1. SiH4* on NbSi2(10-12) (Si-terminated) with 5.2 I per nm² pre-adsorbed, cell cross-section 1.53 nm^2: rev-vdW-DF2 (remark: the layer rearranges into a higher form than its reference, and a lower one may exist) Bader charge on the adsorbate (net) -0.62 e, change in surface work function after adsorption 0.11 eV, upper end of the adsorbate's harmonic vibrational spectrum 2168 cm^-1